Calculated properties

transition-state theory on r2SCAN+rVV10 predicts that the reaction Hf(NMe2)4 → C8H23HfN4* + H* (by C-H scission; Hf(NMe2)4 = tetrakis(dimethylamido)hafnium) at a full inhibitor layer of butanethiol (bound by BuSH → C4H9S* + ½ H2; 6.5 per nm²) on bare (110) face of NiAl (lateral cell area 0.92 nm², under 10 Pa of gas) (remark: not checked against measurements; a surface atom is drawn up, over an unknown barrier; crowded by its periodic images; from a constrained structure, not a true saddle; the final products' energy is unknown; the inhibitors move aside, over an unknown barrier; with estimated vibrations) has a log10(net TOF / s⁻¹) at 150 °C, without competing reactions of -81.4, a log10(net TOF / s⁻¹) at 250 °C, without competing reactions of -67.1 and a log10(net TOF / s⁻¹) at 350 °C, without competing reactions of -57.4.
optB88-vdW//r2SCAN+rVV10 predicts that the reaction Hf(NMe2)4 → Hf(NMe2)3* + NMe2* (Hf(NMe2)4 = tetrakis(dimethylamido)hafnium) at a full inhibitor layer of (dimethylamino)trimethylsilane (bound by SiMe3(NMe2) → SiC5H14N* + ½ H2; 2.0 per nm²) on bare Rh(111) (0.99 nm² cell) (remark: not checked against measurements; a surface atom is drawn up, over an unknown barrier; from a constrained structure, not a true saddle; its electronic state is in doubt; r2SCAN+rVV10's magnetism here may be an artefact) has a ΔETS (vs. separated reactants) of 2.75 eV, a surface reaction barrier starting from the adsorbed state of 4.01 eV and a TS energy on the inhibited surface relative to that on the uninhibited surface, each at its best site of 5.29 eV.